DFT results

* Ir2Si (Pnma): r²SCAN reflectance (450 nm) 51 %, reflectance (550 nm) 54 %, reflectance (633 nm) 55 %, reflectance (650 nm) 55 %
* HfPdAuGa (F-43m, #216): r²SCAN reflectance (450 nm) 36 %, reflectance (550 nm) 55 %, reflectance (633 nm) 62 %, reflectance (650 nm) 64 %
* BaMgBiSb (I4/mmm, #139): r²SCAN+rVV10 reflectance (450 nm) 41 %, reflectance (550 nm) 29 %, reflectance (633 nm) 23 %, reflectance (650 nm) 22 %
* CaGeSi (R-3m, #166): r²SCAN reflectance (450 nm) 50 %, reflectance (550 nm) 45 %, reflectance (633 nm) 42 %, reflectance (650 nm) 42 %